Calculated properties

r²SCAN run on monoclinic ZrO2 (P21/c), fourfold O site finished: O–Zr distance (4th nearest Zr atom) = 2.26 Å, bond-stretching force constant k between O and its 4th closest Zr atom = -0.1 eV/Å², nearest-neighbour oxygen–oxygen separation = 2.55 Å, k_stretch(O–O) for the nearest O = 4.5 eV/Å², O–O distance to the 2nd nearest O neighbor = 2.59 Å, spring constant for stretching between oxygen and the 2nd closest oxygen atom = 4.0 eV/Å²